DFT results

BiPO4 (bismuth phosphate) (space group P213), (210) slab by r2SCAN meta-GGA => surface energy 0.7 J/m2
Mg3NbFeCo (space group F-43m), (331) surface by r2SCAN meta-GGA => surface energy 1.5 J/m2
Hf2Si (dihafnium silicide) (space group Pnma), (210) slab by r2SCAN meta-GGA => surface energy 1.9 J/m2
intermetallic Co5Ni3 (space group Pm-3m), (111) slab by r2SCAN meta-GGA => surface energy 2.2 J/m2
CoZn2Sn (space group P42/mnm), (212) surface, no spin by DFT (PBEsol) => surface energy 1.2 J/m2
BiPa2S6 (space group P-1), (100) surface by r2SCAN+rVV10 => surface energy 0.6 J/m2
intermetallic Mn3Ga (space group I4/mmm), (111) slab by r2SCAN meta-GGA => surface energy 1.6 J/m2
lanthanum cobalt silicide (LaCoSi2) (space group Cmcm), (100) slab by r2SCAN meta-GGA => surface energy 1.5 J/m2
barium arsenide (Ba2As) (space group I4/mmm), (102) slab by r2SCAN+rVV10 => surface energy 0.5 J/m2
monoclinic dinitrogen tetroxide (space group P21/c), (100) slab by r2SCAN+rVV10 => surface energy 0.1 J/m2
theta-TaN (space group P-6m2), (11-20) surface by r2SCAN meta-GGA => surface energy 3.5 J/m2
ordered Rb3AsTe0.5Se1.5S2 (space group P21/m), (111) slab by r2SCAN meta-GGA => surface energy 0.2 J/m2